Computed values

AlN(101̄0) surface with one OH on every surface Al atom and one H on every surface N atom, etch step *Al + *NH2 + HF(g) → *Al-F + NH3(g) (HF turning NH2 into NH3; once the site has reacted with 1 HF), cell area 0.93 nm² by HSE06-D3(BJ)//r²SCAN+rVV10 (remark: the surface is metastable, as it has a lower form) => theoretical gap between the highest occupied and lowest unoccupied levels of the thin slab before reaction, including surface states 5.88 eV, E_HOMO (slab, before reaction, vs. vacuum) -7.78 eV, E_LUMO − E_vac of the slab before reaction -1.90 eV, theoretical thin-slab band gap including surface states after the reaction step and removal of any gaseous product 5.88 eV, position of the slab's highest occupied electronic level after the step and loss of any gaseous product (vacuum level set to zero) -8.00 eV, position of the slab's lowest empty electronic level after the step and loss of any gaseous product (vacuum level set to zero) -2.12 eV
α-quartz SiO₂(101̄0) with a vicinal silanol density of 7.6 nm⁻², etch step (*O)2SiF2 + H2O(g) → (*O)SiF2(OH) + *OH (H2O breaking the Si-O back bond; once the site has reacted with 1 HF), cell area 1.31 nm² by HSE06-D3(BJ)//r²SCAN+rVV10 => theoretical gap between the highest occupied and lowest unoccupied levels of the thin slab before reaction, including surface states 7.31 eV, E_HOMO (slab, before reaction, vs. vacuum) -9.23 eV, E_LUMO − E_vac of the slab before reaction -1.92 eV, theoretical energy gap E_g of the thin slab with its surface states at the transition state 7.31 eV, theoretical thin-slab band gap including surface states with the products adsorbed 7.29 eV
Si₃N₄ (amorphous, surface NH₂: 4.3 nm⁻², surface NH: 4.3 nm⁻²), etch step (*N)3Si(OH) + H2O(g) → (*N)2Si(OH)2 + *NH (H2O breaking the Si-N back bond, with a neighbouring group of the surface as the proton's relay), at the Si atom initially bonded to one O (1.65 Å) and three N (1.73, 1.78, 1.79 Å), 1.73 Å bond cleaved, 1.16 nm² surface cell by HSE06-D3(BJ)//r²SCAN+rVV10 (remark: its edge-sharing tetrahedra may be unusually reactive; one patch of a glass that a learned potential made; one site of one small amorphous model; the surface is metastable, as it has a lower form) => theoretical thin-slab band gap including surface states with the products adsorbed 4.48 eV
H/Si(110) at a coverage of one H on every top-layer Si atom, etch step F2(g) → F (on a further H) + F (on a further Si), with the surface's Si-H parted, which frees HF (the first reaction of F2 near the Si-H end group's bond of (*Si)(*SiH)2SiH), cell area 1.25 nm² by HSE06-D3(BJ)//r²SCAN+rVV10 (remark: its k-points omit Γ, so the gap may be too wide) => theoretical gap between the highest occupied and lowest unoccupied levels of the thin slab before reaction, including surface states 2.51 eV, E_HOMO (slab, before reaction, vs. vacuum) -5.54 eV, E_LUMO − E_vac of the slab before reaction -3.03 eV, theoretical thin-slab band gap including surface states with the products adsorbed 2.51 eV
bare monoclinic HfO2(-111), reaction InMe3 → InMe2* + Me* (dissociative adsorption), 1.31 nm² cell by r²SCAN+rVV10 => theoretical gap between the highest occupied and lowest unoccupied levels of the unreacted thin slab (surface states included) 4.52 eV, theoretical band gap of the thin slab with adsorbed products (surface states included) 3.30 eV